Computed values

K2ReBr2Cl4 (I4/mmm) by r²SCAN -> magnetization μ_0M (r2SCAN) 0.00 T
Cs2KCrCl6 (Fm-3m) by r²SCAN -> magnetization μ_0M (r2SCAN) 0.00 T
CaMgMnBi2 (P-3m1) by r²SCAN -> magnetization μ_0M (r2SCAN) 0.00 T
MnFeAs (P-62m) by r²SCAN -> magnetization μ_0M (r2SCAN) 1.42 T, anisotropy field μ0H_A (self-consistent r2SCAN) -0.7 T, upper bound on (BH)_max from self-consistent r2SCAN 0 kJ/m³, magnetic hardness parameter κ (self-consistent r2SCAN) 0.00
RbOsO3 (R-3m) by r²SCAN -> magnetization μ_0M (r2SCAN) 0.00 T
NaMnWCl6 (P312) by r²SCAN -> magnetization μ_0M (r2SCAN) 0.00 T
RbMnBr3 (Cmcm) by r²SCAN -> magnetization μ_0M (r2SCAN) 0.00 T
HfMn5Ni (I4mm) by r²SCAN -> magnetization μ_0M (r2SCAN) 0.53 T
Ba3MnSe5 (P63/m) by r²SCAN -> magnetization μ_0M (r2SCAN) 0.00 T
FeIr3 (Cmmm) by r²SCAN -> magnetization μ_0M (r2SCAN) 0.00 T
MnWF5 (I-4) by r²SCAN -> magnetization μ_0M (r2SCAN) 0.00 T
Fe2GaIrO6 (R3) by r²SCAN -> magnetization μ_0M (r2SCAN) 0.00 T
Mn(NH3)2I2 (Pbam) by r²SCAN -> magnetization μ_0M (r2SCAN) 0.00 T
NaTl3VCl6 (R-3m) by r²SCAN -> magnetization μ_0M (r2SCAN) 0.00 T
LiMn2Ir4Ga (R-3m) by r²SCAN -> magnetization μ_0M (r2SCAN) 0.00 T
TlFe(SeO4)2 (P321) by r²SCAN -> magnetization μ_0M (r2SCAN) 0.31 T
FeCoP (P4/nmm) by r²SCAN -> magnetization μ_0M (r2SCAN) 0.00 T
RbMnReCl7 (P3m1) by r²SCAN -> magnetization μ_0M (r2SCAN) 0.00 T
WMnB (P4/m) by r²SCAN -> magnetization μ_0M (r2SCAN) 0.00 T
RbCr2AsSe2 (P-6m2) by r²SCAN -> magnetization μ_0M (r2SCAN) 0.00 T
KCoFe3O7 (P3) by r²SCAN -> magnetization μ_0M (r2SCAN) 0.00 T
LaCo2As2 (I4/mmm) by r²SCAN -> magnetization μ_0M (r2SCAN) 0.26 T
MnReCl6 (R-3) by r²SCAN -> magnetization μ_0M (r2SCAN) 0.13 T
Ir2MnAl (Cmcm) by r²SCAN -> magnetization μ_0M (r2SCAN) 0.00 T